Mg2SiO4 [P-3m1]
functional: rigid-ion Morse (force field)
c$_{44}$: 68.66 GPa
VRH Poisson's ratio: 0.288
polycrystalline longitudinal sound velocity: 7.815 km/s
isotropic aggregate V$_S$: 4.263 km/s
θ$_D$ from the mean sound velocity: 641.1 K
observed: Mg2SiO4 (forsterite, Pnma): Poisson's ratio = 0.242; Mg2SiO4 (α (olivine), Pnma): longitudinal speed of sound = 8.51 km/s (polycrystal, 298 K, ultrasonic), transverse speed of sound = 4.992 km/s (polycrystal, 298 K, ultrasonic interferometry); Mg2SiO4 (α, Pnma): Debye temperature = 763 K (298 K, from elastic constants)

tetragonal Ca-Sc-Zn compound CaSc$_4$Zn$_5$ [P4/mmm, No. 123]
functional: PET-OMat-S (machine-learned potential)
c$_{44}$: 50.82 GPa
VRH Poisson's ratio: 0.257
polycrystalline longitudinal sound velocity: 4.930 km/s
isotropic aggregate V$_S$: 2.821 km/s
θ$_D$ from the mean sound velocity: 344.4 K

In4GaTe3Se2 [R-3m]
functional: DFT-PBEsol
c$_{44}$: 22.91 GPa
VRH Poisson's ratio: 0.337
polycrystalline longitudinal sound velocity: 3.429 km/s
isotropic aggregate V$_S$: 1.702 km/s
θ$_D$ from the mean sound velocity: 191.2 K

CaCu8As4 [I4/m]
functional: SevenNet-0 (machine-learned potential)
c$_{44}$: 16.58 GPa
VRH Poisson's ratio: 0.402
polycrystalline longitudinal sound velocity: 3.508 km/s
isotropic aggregate V$_S$: 1.420 km/s
θ$_D$ from the mean sound velocity: 190.2 K